Calculated properties

AgPSe in Pnma by r²SCAN => magnetic moment 0.0 μB/atom
theta-Al$_2$O$_3$ in C2/m by r²SCAN+rVV10 => magnetic moment 0.0 μB/atom
BeZn$_3$Se$_4$ in P$\bar{4}$3m by LDA => magnetic moment 0.0 μB/atom
AlMn$_8$NbHf$_2$ in P3m1 by r²SCAN => magnetic moment 0.4 μB/atom
TiZr$_3$O in Pm$\bar{3}$m by r²SCAN => magnetic moment 0.0 μB/atom
Ti$_2$Mn$_2$CoS$_8$ in C2/m by r²SCAN => magnetic moment 0.7 μB/atom
Zr$_4$MgO$_9$ in C2/m by r²SCAN => magnetic moment 0.0 μB/atom
Nd$_5$Ge$_3$C in P$\bar{3}$1m by r²SCAN (remark: 4f moments left out; the magnetic order is undecided) => magnetic moment 0.1 μB/atom
Mo$_3$SrTe$_3$ in P6$_3$/m by r²SCAN+rVV10 => magnetic moment 0.0 μB/atom
inverse spinel Fe$_2$NiO$_4$ in Imma by r²SCANh => magnetic moment 0.3 μB/atom [lab value: Fe2NiO4 (inverse spinel, Fd-3m): saturation moment per atom 0.329 μB (extrapolated to 0 K)]
Ga$_2$Sr$_3$O$_6$ in R3c by r²SCAN+U => magnetic moment 0.0 μB/atom
GaCd$_2$AgTe$_2$S$_2$ in Fmm2 by r²SCAN+rVV10 => magnetic moment 0.0 μB/atom